1. polar Pca2₁ HfO2 containing Mg on 3.12% of cation sites together with compensating O-site vacancies on 1.56% of O sites, biaxially strained (-3%) (111) film, single Hf31MgO63 SQS, coherent polarization reversal, O-crossing path through Pbcm (cation planes traversed): HSE06 on r2SCAN+rVV10 geometries (remark: not checked against measurements) switching barrier 158.9 meV per formula unit